RPBE//r2SCAN+rVV10 predicts that the etch step (*O)2SiF2 + HF(g) + H2O(g) → (*O)SiF3 + *OH + H2O(g) (HF breaking the Si-O back bond, with H2O as the proton's relay) on hydroxylated low-quartz SiO2(0001) with 9.7 geminal Si-OH per nm² (1.44 nm² cell) (remark: r2SCAN+rVV10 missed its lab check on barriers; a higher saddle may lie on the way; a lower path may exist; the saddle covers only a later part of the step; the saddle covers only part of the step) has a barrier for the reverse step, starting from the adsorbed products of 0.69 eV.